According to PBE0-D3(BJ)/SMD//B3LYP-D4, the aqueous cleavage of the Hf-O bond of Hf(OH)3-OZr(OH)3 (a cluster model of doped or mixed HfO2) by HF2⁻ (3 further explicit waters, etchant at 1 mol/L, an alternative to the lowest path found, a path on which the metal first binds the new group) (remark: this method missed its lab check; the metal has fewer neighbors than in many solids, so may react far more easily than its film; the metal may hold too few waters; ωB97M-V's barriers on metals are below measured ones; forms with a further bridge, which can be much lower, were left out) has an activation free energy at 25 °C (largest rise from the reactants or any earlier minimum) of 59.7 kJ mol⁻¹.

According to r2SCAN-D4/SMD//B3LYP-D4, the aqueous cleavage of the Si-C bond of Si(OH)3-C2H5 (a cluster model of a low-k film, as made or after a plasma) by HF (3 further explicit waters, etchant at 1 mol/L, an alternative to the lowest path found, dissociative path) (remark: this method missed its lab check; a structure keeps a stray imaginary mode) has an activation free energy at 25 °C (largest rise from the reactants or any earlier minimum) of 151.0 kJ mol⁻¹.

At the ωB97M-V/SMD//B3LYP-D4 level, the reaction of GeH₃-OH with H₃PO₄ in water that breaks the Ge-O bond (extra explicit waters: 3, etchant: 1 M, mechanism: associative, path: alternative to the lowest found) (remark: this method missed its lab check; rough, as a constrained structure stands in for a saddle; a structure keeps a stray imaginary mode) shows an activation free energy at 25 °C (largest rise from the reactants or any earlier minimum) of 54.2 kJ mol⁻¹.

At the r2SCAN-D4/SMD//B3LYP-D4 level, the aqueous Ti(OH)₃-OTi(OH)₃ + NH₃ reaction (Ti–O cleavage, TiO₂ cluster model) (with 3 more explicit water molecules and 1 mol dm⁻³ etchant, entering group attaches to the metal first, not the most favourable route found) (remark: this method missed its lab check; the metal has fewer neighbors than in many solids, so may react far more easily than its film; the metal may hold too few waters; ωB97M-V's barriers on metals are below measured ones; forms with a further bridge, which can be much lower, were left out) shows an activation free energy at 25 °C (largest rise from the reactants or any earlier minimum) of 62.2 kJ mol⁻¹.

According to LC-ωPBE-D3(BJ)/SMD//B3LYP-D4, the aqueous oxidation of the Si-C bond of Si(OSiH3)3-CH3 (a cluster model of a low-k organosilicate) by peracetic acid (microsolvated by 3 additional H2O, c(etchant) = 1 mol/L, oxidation in multiple steps) (remark: this method missed its lab check) has an activation free energy at 25 °C (largest rise from the reactants or any earlier minimum) of 192.0 kJ mol⁻¹ and a log10(k_Eyring/s⁻¹) per bond at 25 °C with 1 mol/L etchant of -20.8.

According to LC-ωPBE-D3(BJ)/SMD//B3LYP-D4, the aqueous cleavage of the Si-C bond of Si(OH)3-CH3 (a cluster model of a low-k organosilicate) by HF (3 further explicit waters, etchant at 1 mol/L, a second alternative to the lowest path found, dissociative path) (remark: this method missed its lab check; rough, as a constrained structure stands in for a saddle) has an activation free energy at 25 °C (largest rise from the reactants or any earlier minimum) of 183.2 kJ mol⁻¹.

At the LC-ωPBE-D3(BJ)/SMD//B3LYP-D4 level, the aqueous cleavage of the Si-O bond of Si(CH3)(OCH3)(CH2OC(O)(C(CH3)(=CH2)))-OCH3 by OH⁻ (3 additional explicit water molecules, 1 M etchant, associative mechanism) (remark: this method missed its lab check) shows an activation free energy at 25 °C (largest rise from the reactants or any earlier minimum) of 64.0 kJ mol⁻¹ and a log10(k_Eyring/s⁻¹) per bond at 25 °C with 1 mol/L etchant of 1.6.

According to r2SCAN-D4/SMD//B3LYP-D4, the aqueous cleavage of the Si-O bond of Si(CH3)2(CH2OC(O)(C(CH3)(=CH2)))-OCH2CH3 by OH⁻ (3 additional explicit water molecules, 1 M etchant, associative mechanism) (remark: this method missed its lab check) has an activation free energy at 25 °C (largest rise from the reactants or any earlier minimum) of 54.7 kJ mol⁻¹ and a log10(k_Eyring/s⁻¹) per bond at 25 °C with 1 mol/L etchant of 3.2.

At the r2SCAN-D4/SMD//B3LYP-D4 level, the Si(OH)₃-NH₂ + H₃PO₄ reaction in water (Si–N bond breaking, silicon nitride cluster model) (1 further explicit water, etchant at 1 mol/L, associative path) (remark: this method missed its lab check; ωB97M-V's Si-N barriers are far below those from measured etch rates) shows an activation free energy at 25 °C (largest rise from the reactants or any earlier minimum) of 25.2 kJ mol⁻¹ and a log10(k_Eyring/s⁻¹) per bond at 25 °C with 1 mol/L etchant of 8.4.

At the r2SCAN-D4/SMD//B3LYP-D4 level, the aqueous cleavage of the Si-O bond of Si(CH3)(OH)2-OSiH3 (a cluster model of a low-k organosilicate) by OH⁻ with N(CH3)4⁺ (3 further explicit waters, etchant at 1 mol/L, its parts already together, associative path) (remark: this method missed its lab check) shows an activation free energy at 25 °C (largest rise from the reactants or any earlier minimum) of 62.6 kJ mol⁻¹ and a common logarithm of the transition-state theory (TST) rate per bond per second with 1 molar pre-associated etchant at 25 °C of 1.8.

At the PBE0-D3(BJ)/SMD//B3LYP-D4 level, the aqueous cleavage of the Si-N bond of SiF3-NHSiH3 (a cluster model of silicon nitride) by water (helped by NH4⁺) (3 further explicit waters, etchant at 1 mol/L, associative path) (remark: this method missed its lab check; ωB97M-V's Si-N barriers are far below those from measured etch rates) shows an activation free energy at 25 °C (largest rise from the reactants or any earlier minimum) of 34.4 kJ mol⁻¹ and a log10(k_Eyring/s⁻¹) per bond at 25 °C with 1 mol/L etchant of 6.8.

According to ωB97M-V/C-PCM//B3LYP-D4, Si–Si bond scission by H₂F₃⁻ in water for the silicon model cluster Si(SiH₃)(OH)₂–SiH₃ (3 additional explicit water molecules, 1 M etchant, associative mechanism) (remark: this method missed its lab check) has an activation free energy at 25 °C (largest rise from the reactants or any earlier minimum) of 51.4 kJ mol⁻¹ and a log10(k_Eyring/s⁻¹) per bond at 25 °C with 1 mol/L etchant of 3.8.

According to ωB97M-V/SMD//B3LYP-D4, the aqueous scission of the silicon–nitrogen bond in Si(NH₂)₃-NHSi(CH₃)₃ (a molecular model for SiCN) by HF in the presence of H₃O⁺ (with 3 extra water molecules treated explicitly, 1 mol L⁻¹ preassembled etchant, via an associative pathway) (remark: this method missed its lab check; probably overstates the barrier, as another protonated group would leave first; ωB97M-V's Si-N barriers are far below those from measured etch rates) has an activation free energy at 25 °C (largest rise from the reactants or any earlier minimum) of 50.9 kJ mol⁻¹ and a common logarithm of the transition-state theory (TST) rate per bond per second with 1 molar pre-associated etchant at 25 °C of 3.9.

At the LC-ωPBE-D3(BJ)/SMD//B3LYP-D4 level, the aqueous Sc(OH)₂(H₂O)-NHSc(OH)₂(H₂O) + H₃PO₄ reaction (Sc–N cleavage, ScN cluster model) (1 M etchant, 3 more waters treated explicitly, bond from the metal to the incoming group forms first) (remark: this method missed its lab check; rough, as its top isn't a saddle; the metal has fewer neighbors than in many solids, so may react far more easily than its film; the metal may hold too few waters; ωB97M-V's barriers on metals are below measured ones; forms with a further bridge, which can be much lower, were left out) shows an activation free energy at 25 °C (largest rise from the reactants or any earlier minimum) of 58.7 kJ mol⁻¹ and a log10(k_Eyring/s⁻¹) per bond at 25 °C with 1 mol/L etchant of 2.5.

According to PBE0-D3(BJ)/SMD//B3LYP-D4, Si–O bond cleavage in Si(OSiH₃)₂Cl-OSiH₃ (a cluster model of SiO₂) by F⁻ in aqueous solution (3 additional explicit water molecules, 1 M etchant, associative mechanism) (remark: this method missed its lab check; a lower path may exist) has an activation free energy at 25 °C (largest rise from the reactants or any earlier minimum) of 93.3 kJ mol⁻¹ and a log10(k_Eyring/s⁻¹) per bond at 25 °C with 1 mol/L etchant of -3.6.

At the ωB97M-V/SMD//B3LYP-D4 level, the aqueous cleavage of the Si-O bond of Si(OH)3-OTi(OH)3 (a cluster model of a silicate of Ti) by water (3 further explicit waters, in pure water, associative path) (remark: this method missed its lab check; the metal has fewer neighbors than in many solids, so may react far more easily than its film; the metal may hold too few waters; forms with a further bridge, which can be much lower, were left out) shows an activation free energy at 25 °C (largest rise from the reactants or any earlier minimum) of 67.7 kJ mol⁻¹ and a base-10 logarithm of the per-bond Eyring rate (s⁻¹) in neat water at 25 °C of 0.9.